compound; symmetry; method; lowest optical phonon at the zone centre (negative if imaginary) [cm⁻¹]
In2Pd2Sc; P-3m1; hybrid DFT (HSE06); 98.42
CdAu2SiTe4; I-42m; DFT (r2SCAN); 10.62
Mn2SrF6; P-31m; DFT (PBEsol); 83.62
ordered Si0.5Ge0.125Sn0.375; Pmm2; MACE-MPA-0 (machine-learned potential); 63.64